Task: estimate the HSE06 (partly with r²SCAN force constants) + T-matrix and Boltzmann transport result for a Pd dopant on a C site in 3C-silicon carbide (charge +2, no free-carrier scattering, 1e20 defects/cm³) (remark: the same calculation in r2SCAN missed its lab check on dopants that give free carriers; the defect's scattering is probably a little low; from a small supercell, whose images affect the defect strongly).
Answer: mean phonon-defect scattering rate from the force-constant change alone (2 THz) 0.32 ns⁻¹, mean phonon-defect scattering rate from the force-constant change alone (3 THz) 4.3 ns⁻¹, mean phonon-defect scattering rate from the force-constant change alone (4 THz) 420 ns⁻¹, mean phonon-defect scattering rate from the force-constant change alone (6 THz) 29 ns⁻¹, mean phonon-defect scattering rate from the force-constant change alone (8 THz) 92 ns⁻¹ and mean phonon-defect scattering rate from the force-constant change alone (12 THz) 100 ns⁻¹